First-principles data

compound	space group	theory	magnetization M [μ_B/atom]
Zr3HgO	Pm-3m	PBEsol	0.0